1. HfSiO4 in I41/amd, vacant O site complexed with a vacant O site, lowest formation energy configuration for each q: HSE06 (remark: an unsure charge correction; its two charges lie on unlike sites or axes; not checked against measurements) pressure coefficient of the transition level's height above the valence band (+4/+2) -16 meV/GPa, pressure coefficient of the transition level's depth below the conduction band (+4/+2) 41 meV/GPa
2. cubic In2O3, vacant In site complexed with a substitutional N impurity at the O site, lowest formation energy configuration for each q: HSE06 (remark: an unsure charge correction; its two charges lie on unlike sites or axes; not checked against measurements) pressure coefficient of the transition level's height above the valence band (+4/+2) -28 meV/GPa, pressure coefficient of the transition level's depth below the conduction band (+4/+2) 65 meV/GPa
3. hexagonal La2O3, vacant La site complexed with a substitutional F impurity at the O site, lowest formation energy configuration for each q: HSE06 (remark: an unsure charge correction; one charge would lose its carrier to a band; not checked against measurements) pressure coefficient of the transition level's height above the valence band (-3/-4) 25 meV/GPa, pressure coefficient of the transition level's depth below the conduction band (-3/-4) -20 meV/GPa
4. sapphire (Al2O3), substitutional C impurity at the Al site complexed with a substitutional C impurity at the Al site, lowest formation energy configuration for each q: HSE06 (remark: an unsure charge correction; not checked against measurements) pressure coefficient of the transition level's height above the valence band (+4/+3) -18 meV/GPa, pressure coefficient of the transition level's depth below the conduction band (+4/+3) 69 meV/GPa